Calculated properties

At the r2SCAN level, an O atom (bonded to 3 Ga; 3.94 Å from the defect) at interstitial H (charge -1; as a hydroxyl; nearest metals In at 2.6 Å, In at 2.7 Å, Ga at 2.8 Å, In at 2.8 Å and In at 3.0 Å) in amorphous InGaZnO4 (cooled at 270 K/ps) (remark: not checked against measurements; a learned potential made the glass; metals trap two of the electrons, and in HSE06 such forms are almost never as stable as charge +1; includes a lasting rearrangement of the glass; without the cell's charged background, about 0.2 eV higher per unit of positive charge; with the core hole its sign may differ) shows an initial-state ΔBE(O 1s) vs. the O mean in the defect-free film of 0.73 eV and an O 1s binding energy shift in the initial-state approximation, relative to the same atom without the defect of -0.02 eV.
According to r2SCAN, an O atom (bonded to 1 Ga and 2 Zn; to 1 In, 1 Ga and 2 Zn without the defect; 3.68 Å from the defect) at interstitial H (charge +1; as a hydroxyl; nearest metals Zn at 2.3 Å, Zn at 2.4 Å, Zn at 2.8 Å, In at 2.9 Å and Zn at 2.9 Å) in amorphous 4:2:3 indium-gallium-zinc oxide (remark: not checked against measurements; a learned potential made the glass; without the cell's charged background, about 0.2 eV higher per unit of positive charge; with the core hole its sign may differ) has an initial-state ΔBE(O 1s) vs. the O mean in the defect-free film of 0.34 eV and an O 1s binding energy shift in the initial-state approximation, relative to the same atom without the defect of 0.43 eV.
At the r2SCAN level, an O atom (bonded to 1 Ga and 3 Zn; 1.88 Å from the defect) at an O vacancy holding one H (charge -1; as H on metal; the missing O was bonded to 2 In and 2 Zn; nearest metals Zn at 2.0 Å, In at 2.1 Å, In at 2.3 Å, Zn at 2.4 Å and Ga at 2.7 Å) in amorphous 2:1:2 indium-gallium-zinc oxide (remark: not checked against measurements; a learned potential made the glass; it may ionize in a larger cell; metals trap two of the electrons, and in HSE06 such forms are almost never as stable as charge +1; without the cell's charged background, about 0.2 eV higher per unit of positive charge; with the core hole its sign may differ) shows an initial-state ΔBE(O 1s) vs. the O mean in the defect-free film of 0.24 eV and an O 1s binding energy shift in the initial-state approximation, relative to the same atom without the defect of -0.35 eV.
At the r2SCAN level, an O atom (bonded to 2 In and 1 Zn; 3.03 Å from the defect) at an O vacancy holding two H (charge +2; as one H on metal and a hydroxyl; the missing O was bonded to 2 In, 1 Ga and 1 Zn; nearest metals In at 2.1 Å, Zn at 2.2 Å, In at 2.2 Å, Ga at 2.4 Å and Ga at 3.7 Å) in amorphous 10:1:1 indium-gallium-zinc oxide (remark: not checked against measurements; a learned potential made the glass; without the cell's charged background, about 0.2 eV higher per unit of positive charge; with the core hole its sign may differ) shows an initial-state ΔBE(O 1s) vs. the O mean in the defect-free film of -0.30 eV and an O 1s binding energy shift in the initial-state approximation, relative to the same atom without the defect of -0.01 eV.
According to r2SCAN, an O atom (bonded to 2 In and 1 Ga; 3.89 Å from the defect) at interstitial H (charge -1; as H on metal; nearest metals Ga at 1.5 Å, Ga at 1.9 Å, Ga at 3.1 Å, Ga at 3.6 Å and In at 3.8 Å) in amorphous 2:3:1 indium-gallium-zinc oxide (remark: not checked against measurements; a learned potential made the glass; usually not the lowest form at this charge; includes a lasting rearrangement of the glass; without the cell's charged background, about 0.2 eV higher per unit of positive charge; with the core hole its sign may differ) has an initial-state ΔBE(O 1s) vs. the O mean in the defect-free film of -0.28 eV and an O 1s binding energy shift in the initial-state approximation, relative to the same atom without the defect of -0.05 eV.
At the r2SCAN level, an O atom (of a hydroxyl; neighbours In at 2.09 Å (which has 6 O), In at 2.15 Å (6 O); H at 1.002 Å; 1.0 Å from the defect) at interstitial H (charge +1; as a hydroxyl; nearest metals In at 2.5 Å, In at 2.5 Å, In at 3.0 Å, In at 3.0 Å and In at 3.0 Å) in amorphous 5:1:3 indium-gallium-zinc oxide (remark: not checked against measurements; a learned potential made the glass; without the cell's charged background, about 0.2 eV higher per unit of positive charge; with the core hole its sign may differ) shows an initial-state ΔBE(O 1s) vs. the O mean in the defect-free film of 0.16 eV and an O 1s binding energy shift in the initial-state approximation, relative to the same atom without the defect of 0.38 eV.
At the r2SCAN level, an O atom (bonded to 3 In and 1 Zn; 2.78 Å from the defect) at an O vacancy (charge 0; the missing O was bonded to 4 In; nearest metals In at 1.9 Å, In at 2.1 Å, In at 2.2 Å, In at 2.4 Å and Zn at 3.5 Å) in a-InZnO (In:Zn = 1:1) (remark: not checked against measurements; a learned potential made the glass; it may ionize in a larger cell; with the core hole its sign may differ) shows an initial-state ΔBE(O 1s) vs. the O mean in the defect-free film of 0.06 eV and an O 1s binding energy shift in the initial-state approximation, relative to the same atom without the defect of 0.10 eV.
According to r2SCAN, an O atom (bonded to 2 In and 1 Zn; 3.81 Å from the defect) at an O vacancy (charge +2; the missing O was bonded to 2 In and 2 Zn; nearest metals Zn at 2.1 Å, In at 2.4 Å, In at 2.5 Å, Zn at 2.5 Å and In at 3.2 Å) in amorphous 3:1:2 indium-gallium-zinc oxide (remark: not checked against measurements; a learned potential made the glass; without the cell's charged background, about 0.2 eV higher per unit of positive charge; with the core hole its sign may differ) has an initial-state ΔBE(O 1s) vs. the O mean in the defect-free film of -0.10 eV and an O 1s binding energy shift in the initial-state approximation, relative to the same atom without the defect of 0.01 eV.